Crystal, Case, Method, Remark, Result
gaseous RuH(PF3)4, name: hydridotetrakis(trifluorophosphine)ruthenium, G0W0@ωB97X-D3(BJ)//ωB97X-D3(BJ), not checked against measurements, "negative of the energy of occupied level 13 relative to vacuum, counted from the highest, degenerate levels grouped 16.1 eV; negative of the energy of occupied level 14 relative to vacuum, counted from the highest, degenerate levels grouped 16.5 eV; negative of the energy of occupied level 15 relative to vacuum, counted from the highest, degenerate levels grouped 16.8 eV; negative of the energy of occupied level 16 relative to vacuum, counted from the highest, degenerate levels grouped 17.7 eV; negative of the energy of occupied level 17 relative to vacuum, counted from the highest, degenerate levels grouped 18.8 eV; negative of the energy of occupied level 18 relative to vacuum, counted from the highest, degenerate levels grouped 19.4 eV"
gaseous Bi(NH2)2, name: diamidobismuth, G0W0@ωB97X-D3(BJ)//ωB97X-D3(BJ), not checked against measurements, "negative of the energy of occupied level 13 relative to vacuum, counted from the highest, degenerate levels grouped 25.5 eV; negative of the energy of occupied level 14 relative to vacuum, counted from the highest, degenerate levels grouped 26.0 eV"
gaseous Ru(C4H6), name: (butadiene)ruthenium, G0W0@ωB97X-D3(BJ)//ωB97X-D3(BJ), not checked against measurements, "negative of the energy of occupied level 13 relative to vacuum, counted from the highest, degenerate levels grouped 22.4 eV; negative of the energy of occupied level 14 relative to vacuum, counted from the highest, degenerate levels grouped 25.0 eV"